DFT results

pristine (100) surface of TiN, reaction [C2H5O]* + Ru(tmm)(CO)3 → [C2H5O]Ru(tmm)(CO)2* + CO (Ru(tmm)(CO)3 = tricarbonyl(trimethylenemethane)ruthenium) at a full inhibitor layer of ethanol (bound by EtOH → C2H5O* + ½ H2; 6.7 per nm²), less one molecule per cell,, 1.78 nm² supercell, gas pressure 10 Pa by transition-state theory on r²SCAN+rVV10 (remark: not checked against measurements; from a constrained structure, not a true saddle; with estimated vibrations) → log10 of the prefactor of the reaction from the adsorbed state in s⁻¹ (250 °C) 11.3, log10 of the rate constant of the reaction from the adsorbed state in s⁻¹ (250 °C) -24.0
α-GeSe, Ru on the Ge site (Ru_{Ge}) by r²SCAN+rVV10 (remark: this charge state isn't settled) → Bader charge of the Ru atom (defect charge -2) 0.04 e
one Re atom on free-standing pristine monolayer 1T-SnS2 by r²SCAN+rVV10 (remark: this method missed its lab check; may not be converged) → energy relative to bulk Re (at its deepest site) 0.66 eV, energy relative to bulk Re (at the transition state for passing through) 4.72 eV
4H-CSi, Zn on the C site (Zn_{C}), 4H, C(h) site, charge state +1, 3 unpaired electrons by HSE06 (remark: its small supercell probably lowers the symmetry; from a small supercell, whose images affect the defect strongly) → on-site force constant of Zn (softest direction) 15.5 eV/Å², on-site force constant of Zn (intermediate direction) 16.0 eV/Å², on-site force constant of Zn (stiffest direction) 16.0 eV/Å²
tetragonal O4SnZn2 (P4_122), Au on the Zn site (Au_{Zn}), 4c Wyckoff site, 4 O neighbors, mean distance 1.99 Å by r²SCAN with HSE06 band edges (remark: such peaks were too low in GaN; this method missed its lab check on levels) → emission peak if radiative (electron capture at charge +1) 1.33 eV
PdS(g) + e⁻ → Pd⁻(g) + S(g) by r²SCAN-D4//ωB97X-D3(BJ) (remark: not checked against measurements) → thermochemical threshold energy at 0 K 2.55 eV
gas-phase dissociation Ta(SH)4⁻ → Ta(SH)3⁻ (rearranged) + SH by ωB97M-V//ωB97X-D3(BJ) (remark: not checked against measurements; a ground state's spin is unsure; spin-contaminated) → dissociation energy at 0 K 1.84 eV
cuprite Cu2O, copper divacancy (V_{Cu}–V_{Cu}), ground-state configuration in each charge state by HSE06 (remark: the supercell may bias an open shell's anisotropy; not checked against measurements) → lowest principal value of the elastic dipole (positive if it expands the crystal) (charge 0) -10.9 eV, middle principal value of the elastic dipole (positive if it expands the crystal) (charge 0) -9.3 eV, highest principal value of the elastic dipole (positive if it expands the crystal) (charge 0) -8.7 eV
two-atom system of uncharged Ga and Os in free space, lowest electronic state found, head-on collision, vs. center-of-mass energy by scalar-relativistic CCSD(T) (remark: not checked against measurements; lacks spin-orbit coupling, which matters here) → distance of closest approach (at 3 eV) 1.767 Å, distance of closest approach (at 10 eV) 1.603 Å, distance of closest approach (at 100 eV) 1.120 Å
slab model of the orthorhombic Pca21 ZrO2 (111) surface (free-standing, 8 cation layers), polar direction c, 46 Å² surface cell with 1 H⁺ attached to the negative face and 1 OH⁻ to the positive face by r²SCAN+rVV10 (remark: not checked against measurements) → spacing between cation layers 7 and 8 (counted from the polarization's positive face) 2.954 Å
gaseous CrCl4 by ωB97M(2)//PBE0-D3(BJ) → energy of the broken-symmetry singlet relative to the triplet 45.7 kJ/mol
O2/Co(0001) by r²SCAN+rVV10//rev-vdW-DF2 (remark: the same calculation in rev-vdW-DF2 missed its lab check; its magnetic state may differ from rev-vdW-DF2's; some starts fell apart, so it may be short-lived) → adsorption energy (negative if bound) -0.85 eV, formation energy (against H2O(g) and H2(g)) 4.12 eV